We ran PBEsol ΔSCF on r2SCAN+rVV10 geometries on a Cl atom (bonded to 3 Co of the surface) of the adsorbed product of the step BCl3 → BCl2* + Cl* on adsorbate-free Co(0001) (coverage 1.19 per nm²) (remark: its lab check passed, but had no case like this; the product may have lower forms) and found that its EB(Cl 2p3/2) (EF = 0, calibrated to one experimental line) is 198.78 eV. We ran r2SCAN ΔSCF on r2SCAN+rVV10 geometries on a Cl atom (in Cl5Si2; bonded to Si; one of 5 alike) of the adsorbed product of the step O-H* + Si2Cl6 → O-Si(SiCl3)Cl2* + HCl (SiCl3 = trichlorosilyl) on hydroxylated α-quartz SiO₂(0001) (9.7 geminal OH/nm²) (coverage 0.70 per nm²) (remark: its lab check passed, but had no case like this; the product may have lower forms) and found that its Cl 2p3/2 BE (vs. E_vac of the adsorbate-free surface, one-point calibration to experiment) is 205.96 eV.